When Zr4N3S [P6_3/mmc, No. 194] is calculated with DFT (r2SCAN), the volume per atom is 13.4 Å3/atom.
When rhodium palladium phosphide (RhPdP) [P-62m, No. 189] (nonmagnetic calculation) is calculated with DFT (r2SCAN), the ΔHf is -0.66 eV/atom.
When Mg2Cu2GeSi [P4mm, No. 99] is calculated with DFT (r2SCAN), the 300 K resistivity of 8-nm-wide square nanowires calculated with the r²SCAN functional is 18.5 μΩ·cm.
When Mg2Ru2Al intermetallic [I4/mmm, No. 139] is calculated with r2SCAN, for the best-conducting or the mean polarisation (remark: above a zero of ε1 at 3.07 eV that is too damped to count), the energy ħω_pl of the lowest plasma resonance (highest-conductivity or mean polarisation) is 18.62 eV.
When titanium niobium silicide (Ti2NbSi) [I-4, No. 82] is calculated with DFT (PBEsol), the density is 5.62 g/cm³ and the D(EF) is 0.71 per eV per atom.
When L12 MnPt3 [Pm-3m] is calculated with DFT (r2SCAN), the transport spin polarisation Pt is 23 %, the lowest plasma frequency ωp along any direction is 6.06 eV, the plasma frequency maximized over polarization directions is 6.06 eV, the resistivity–mean free path product is 7.9 10⁻¹⁶ Ω m², the best-axis resistivity scaling figure of merit ρ0 × λ is 7.9 10⁻¹⁶ Ω m² and the worst-axis ρλ product is 7.9 10⁻¹⁶ Ω m².
When scandium hydride (Sc4H7) [P-43m, No. 215] is calculated with DFT (r2SCAN), the volume per atom is 9.8 Å3/atom.
We ran DFT (r2SCAN) on hafnium palladium antimonide (Hf2PdSb3) [P-4m2, No. 115] and found that its volume per atom is 22.1 Å3/atom.
We ran DFT (r2SCAN) on NaBeN [Cmce] and found that its net magnetization is 0.00 Bohr magnetons per atom.
We ran DFT (r2SCAN) on thallium gallium oxide (TlGaO2) [R32, No. 155] and found that its largest principal effective mass of holes is 1.92 m₀, its splitting between the top two valence bands at the VBM is 0.86 eV, its smallest splitting between the lowest and next conduction bands near the conduction band minimum is 1.06 eV, its smallest energy separation to the next band among states near the valence band maximum is 0.63 eV, its energy separation between the CBM and the opposite-spin conduction band edge is 0.00 eV and its splitting between the spin-up and spin-down valence band maxima is 0.00 eV.
When lead titanium fluoride (PbTiF6) [R-3m, No. 166] is calculated with DFT (r2SCAN), the volume per atom is 13.2 Å3/atom.
We ran DFT (PBEsol) on SrCu intermetallic [P6_3/mmc, No. 194] (compare: elements) and found that its GGA-PBEsol atomic volume is 29.90 Å3/atom and its PBEsol formation energy is -0.065 eV/atom.
We ran hybrid DFT (HSE06) on NaInGe2O6 pyroxene and found that its net magnetization is 0.00 Bohr magnetons per atom.
When Pt2SbTe [P-6m2, No. 187] is calculated with r2SCAN+rVV10, the volume per atom is 21.2 Å3/atom.
We ran vdW-DF-cx on palladium platinum telluride (PdPtTe2) [R3m, No. 160] and found that its volume per atom is 22.5 Å3/atom.
When Rb3WO3F3 [R3, No. 146] is calculated with hybrid DFT (HSE06), the calculated energy gap is 6.16 eV.
We ran DFT (PBE) on Y6C3I7 [Cm, No. 8] and found that its density is 5.03 g/cm³, its energy above the convex hull of competing phases is 10 meV atom⁻¹, its cohesive energy of the solid is 4.67 eV/atom and its D(EF) is 0.20 per eV per atom.
When TlSbPo2 [R-3m, No. 166] is calculated with r2SCAN+rVV10, the density is 8.78 g/cm³, the energy above the convex hull of competing phases is -4 meV atom⁻¹, the cohesive energy of the solid is 2.64 eV/atom and the D(EF) is 0.00 per eV per atom.
When La2YTh intermetallic [P4/mmm, No. 123] is calculated with DFT (PBEsol), the net magnetization is 0.00 Bohr magnetons per atom.
We ran DFT (r2SCAN) on lithium magnesium fluoride (LiMgF3) [Cmcm, No. 63] and found that its calculated energy gap is 8.37 eV.
We ran hybrid DFT (HSE06) on CuAlSn2As4 [I-4] and found that its volume per atom is 24.9 Å3/atom.
We ran DFT (r2SCAN) on AcBiTe [P4/nmm] and found that its volume per atom is 35.8 Å3/atom.
When barium calcium molybdenum oxide (Ba2CaMoO6) [Fm-3m, No. 225] is calculated with r2SCAN+rVV10, the density is 5.76 g/cm³ and the cohesive energy of the solid is 5.99 eV/atom.
We ran hybrid DFT (HSE06) on thallium neodymium telluride (TlNdTe2) [R-3m, No. 166] (remark: 4f levels left out) and found that its calculated energy gap is 0.96 eV.
When lithium copper titanium selenide (Li3CuTiSe4) [P-42m, No. 111] (temperature: 600, doping: 21) is calculated with r2SCAN's bands with HSE06's correction to the gap (with spin-orbit coupling), the calculated Eg with SOC (negative values indicate band overlap) is 2.34 eV.
We ran r2SCAN, averaged at 300 K on melilite-type Ca2BeSi2O7 and found that its mean hole effective mass mh* is 4.06 m₀.
When rubidium zinc titanium selenide (Rb2ZnTiSe4) [C2, No. 5] is calculated with DFT (r2SCAN), the ΔHf is -1.33 eV/atom.
We ran hybrid DFT (HSE06) on strontium yttrium rhodium oxide (Sr3YRhO6) [R-3c, No. 167] and found that its calculated energy gap is 4.08 eV.
We ran r2SCAN, averaged at 300 K on cubic antiperovskite Na3HSe and found that its mean hole effective mass mh* is 1.19 m₀.
When Li3Ti4(N3)N6 [C2/m] is calculated with r2SCAN+D4, the volume per atom is 9.5 Å3/atom.
We ran DFT (r2SCAN) on Ba3BN2I3 [Pmm2, No. 25] and found that its net magnetization is 0.00 Bohr magnetons per atom.
We ran DFT (r2SCAN) on V3H [C2/m] and found that its net magnetization is 0.00 Bohr magnetons per atom.